Calculations on PbPdS in Pca21, #29 (in the PdSnS lattice) with PBEsol yield a bulk modulus B of 132 GPa.
Calculations on ordered Cd0.2Hg0.4Zn0.4Se in R3m, #160 (in the CdHg2Zn2S5 lattice) with AM05 (remark: doubtful: the gap is so narrow that the bands may be crossed or inverted) yield a calculated electronic band gap of 0.03 eV.